r2SCAN gives a neutral calcium vacancy defect (next to 2 Ba, 4 Ca and 6 Sr) in Ba₂Sr₃Ca₄ in C2/m (36-atom cell) a density of states within about 0.4 eV of the Fermi level of 1.316 states/eV per atom.